Calculated properties

The (1 1 0) facet of NiPt3Fe2 in P4/mmm (thickness t = 7.6 Å) was studied in r2SCAN, where its N(E) within ~0.2 eV of E_F equals 0.995 states/eV per atom, its electron spin polarization in an energy window around E_F equals -59.98 % and its maximum local spin moment equals 3.447 Bohr magnetons.
Within r2SCAN, the (1 1 0) facet of Al3Ti2 in P4/m (thickness t = 17.7 Å) is found to have a N(E) within ~0.2 eV of E_F of 0.723 states/eV per atom.
The (100) surface of DyCu2Si2 in I4/mmm (5.9 Å film) was studied in r2SCAN (remark: doubtful: the cell isn't fully relaxed), where its N(E) within ~0.2 eV of E_F equals 0.866 states/eV per atom, its electron spin polarization in an energy window around E_F equals -53.20 % and its maximum local spin moment equals 4.898 Bohr magnetons.
The (11-20) facet of CuBaTeO6 in P312 (thickness t = 10.3 Å) was studied in PBEsol, where its N(E) within ~0.2 eV of E_F equals 0.719 states/eV per atom.
The (1 1 0) facet of Cu3Ni in P4/mmm (thickness t = 8.8 Å) was studied in r2SCAN, where its N(E) within ~0.2 eV of E_F equals 0.608 states/eV per atom.
Within r2SCAN, the (010) surface of Fe5Zn in Cmmm (17.8 Å film) is found to have a N(E) within ~0.2 eV of E_F of 0.561 states/eV per atom, an electron spin polarization in an energy window around E_F of -47.06 % and a maximum local spin moment of 2.918 Bohr magnetons.
The (100) surface of Pd4Au2Cu5 in C2/m (19.2 Å film) was studied in r2SCAN (remark: doubtful), where its N(E) within ~0.2 eV of E_F equals 0.305 states/eV per atom.
The (11-20) facet of Bi6AuPd in R-3 (thickness t = 3.5 Å) was studied in PBEsol (remark: doubtful), where its N(E) within ~0.2 eV of E_F equals 0.697 states/eV per atom.
Within r2SCAN+SOC, the (1 1 0) facet of InCu2Zr in Fm-3m (thickness t = 9.0 Å) is found to have a N(E) within ~0.2 eV of E_F of 0.470 states/eV per atom.
The (1 0 0) facet of Rh5Ge2Si in Pbam (thickness t = 8.1 Å) was studied in HSE06, where its N(E) within ~0.2 eV of E_F equals 0.543 states/eV per atom.
Within PBEsol, a thin (110)-oriented layer of IrMnTi4 (t ≈ 8 Å, outermost Ir atoms replaced with Co) is found to have a N(E) within ~0.2 eV of E_F of 0.980 states/eV per atom.
Within r2SCAN, NiPt3 in R-3m is found to have a N(E) within ~0.2 eV of E_F of 0.773 states/eV per atom, an average v_F of 5.163 10⁵ m/s, an electron spin polarization in an energy window around E_F of 10.10 % and a maximum local spin moment of 1.116 Bohr magnetons.
A thin (100)-oriented layer of Cu2YSi2 (t ≈ 8 Å, outermost Cu atoms replaced with Ag) was studied in r2SCAN, where its N(E) within ~0.2 eV of E_F equals 0.416 states/eV per atom.
Al2PAs in R-3m was studied in PBEsol, where its N(E) within ~0.2 eV of E_F equals 0.315 states/eV per atom.
The (11-20) facet of MoTa2N3 in P-6m2 (thickness t = 4.4 Å) was studied in r2SCAN+rVV10, where its N(E) within ~0.2 eV of E_F equals 0.742 states/eV per atom.
The (1 0 0) facet of Ni6GeTe2 in I4mm (thickness t = 5.5 Å) was studied in PBEsol, where its N(E) within ~0.2 eV of E_F equals 1.012 states/eV per atom.
The (1 0 0) facet of SnInPd3 in C2/m (thickness t = 19.4 Å) was studied in r2SCAN, where its N(E) within ~0.2 eV of E_F equals 0.317 states/eV per atom.
Within PBEsol, a thin (100)-oriented layer of BiIn3Ba (t ≈ 7 Å, outermost In atoms replaced with Al) (remark: doubtful) is found to have a N(E) within ~0.2 eV of E_F of 0.731 states/eV per atom.
The (101) surface of SrRuPF in P4/nmm (14.5 Å film) was studied in r2SCAN, where its N(E) within ~0.2 eV of E_F equals 0.245 states/eV per atom.
A thin (100)-oriented layer of RhHfSi (slab thickness of about 13 Å) was studied in HISS, where its N(E) within ~0.2 eV of E_F equals 0.367 states/eV per atom.
Within HSE12s, a (100) film of Sc4TiAs5 (about 8 Å thick ({310} on the underlying cubic axes), with Hf for the outermost Sc) is found to have a N(E) within ~0.2 eV of E_F of 0.437 states/eV per atom.
A (110) film of Zr2PdAl (about 11 Å thick, with Si for the outermost Al) was studied in HSE06, where its N(E) within ~0.2 eV of E_F equals 0.553 states/eV per atom.
Within HSE06, the (0 0 1) facet of WNb2 in I4/mmm (thickness t = 14.6 Å) is found to have a N(E) within ~0.2 eV of E_F of 0.716 states/eV per atom.
A thin (110)-oriented layer of IrMo (~10 Å thick ({100} of the parent cubic lattice)) was studied in vdW-DF, where its N(E) within ~0.2 eV of E_F equals 0.991 states/eV per atom.